formula, system, method, remark, result
HfO2 with an interfacial layer of SiO2 on Si0.75Ge0.25(001) strained to match silicon, O atom (bonded to 1 Si at 1.59 Å and 1 Hf at 2.01 Å with an angle of 160°; 0.1 Å into the amorphous HfO2 from the SiO2/HfO2 interface nearest the channel's lower face) in a stack, r2SCAN ΔSCF on HSE06 geometries, atoms' shifts narrowly missed their lab check; one small model of the interface; the alloy is an ordered stand-in; includes this model's interface dipole, core-level O 1s binding-energy shift (relative to the mean line inside the amorphous SiO2 on the channel's upper face) -0.98 eV
amorphous Al2O3 on single-layer MoS2, O atom (bonded to 3 Al at 1.82 to 1.88 Å; 6.5 Å into the amorphous Al2O3 from the interface) in a stack, HSE06 ΔSCF on HSE06+D3(BJ) geometries, atoms' shifts narrowly missed their lab check; one small model of the interface, core-level O 1s binding-energy shift (relative to the mean line inside the amorphous Al2O3) -0.59 eV
amorphous gallium zinc oxide with an atomic Ga:Zn ratio of 1:2, O atom (of those within 4 Å) whose 1s level changes most at an O vacancy (charge +2), HSE06 ΔSCF on r2SCAN geometries, "not checked against measurements; a learned potential made the glass; without the cell's charged background, about 0.2 eV higher per unit of positive charge; most sites include a lasting rearrangement of the glass", "core-level O 1s binding-energy shift (relative to its element's mean in the defect-free film, mean over 7 sites) 0.55 eV; core-level O 1s binding-energy shift (relative to its element's mean in the defect-free film, lowest of 7 sites) -0.06 eV; core-level O 1s binding-energy shift (relative to its element's mean in the defect-free film, highest of 7 sites) 1.33 eV"
amorphous HfO2 on an amorphous SiO2 substrate, O atom (bonded to 3 Hf at 2.00 to 2.08 Å; 2.4 Å from the defect's centre; 5.1 Å into the amorphous HfO2 from the interface) at an O vacancy (charge 0; 5.5 Å into the amorphous HfO2 from the interface) in a stack, PBEsol ΔSCF on HSE06 geometries, atoms' shifts narrowly missed their lab check; one small model of the interface, core-level O 1s binding-energy shift (relative to the same atom without the defect) 0.13 eV; initial-state part of the O 1s shift (relative to the same atom without the defect) 0.23 eV; final-state (screening) part of the O 1s shift (relative to the same atom without the defect) -0.10 eV
amorphous Al2O3 with 7.2 F per nm², "O atom (bonded to C, and to Al of the surface) of intact adsorbed acetic acid, coverage 0.90 per nm²", HSE06 ΔSCF on r2SCAN+rVV10 geometries, "not checked against measurements; one small patch, and a learned potential made the glass; the surface is metastable, as it has a lower form", core-level O 1s binding-energy shift (relative to O bonded to C in gaseous AcOH) 1.90 eV
β-Si3N4(0001) surface with 6.0 NH2 and 6.0 NH groups per nm², "O atom (bonded to N of the surface; accepting 2 H bonds from N) of adsorbed atomic O, θ = 0.67 nm⁻²", r2SCAN ΔSCF on r2SCAN+rVV10 geometries, "not checked against measurements; at best metastable, as a reacted form is lower", core-level O 1s binding-energy shift (relative to O bonded to 2 H in gaseous H2O) -5.36 eV; initial-state part of the O 1s shift (relative to O bonded to 2 H in gaseous H2O) -2.16 eV; final-state (screening) part of the O 1s shift (relative to O bonded to 2 H in gaseous H2O) -3.20 eV
pristine molybdenum (110) substrate, "O atom (in C10H14CuO4; bonded to C, and to Mo of the surface) of the adsorbed product of the step Cu(acac)2 → Cu(acac)* + acac*, θ = 0.89 nm⁻²", PBEsol ΔSCF on r2SCAN+rVV10 geometries, not checked against measurements; the product may have lower forms, "core-level O 1s binding-energy shift (relative to O bonded to 2 H in gaseous H2O, after adding the adsorbate-free surface's work function) -4.19 eV"
interface model of orthorhombic Hf0.5Zr0.5O2(100) on a-SiO2, O atom (bonded to 2 Hf at 1.99 to 2.54 Å and 1 Zr at 2.04 Å; 2.7 Å from the defect's centre; 3.1 Å into the orthorhombic Hf0.5Zr0.5O2 from the interface) at an O vacancy (charge -2; 5.7 Å into the orthorhombic Hf0.5Zr0.5O2 from the interface) in a stack, r2SCAN ΔSCF on HSE06 geometries, atoms' shifts narrowly missed their lab check; one small model of the interface; the alloy is an ordered stand-in, core-level O 1s binding-energy shift (relative to the same atom without the defect) -0.30 eV